Computed values

Crystal  Space group  Functional  Remark  W3Al4–Mo3Al4 mixing energy (I4/mmm endmembers as reference) [meV per atom]
MoW5Al8  Cmmm  r2SCAN  doubtful: the cell and its end members may not have kept one structure  -5.005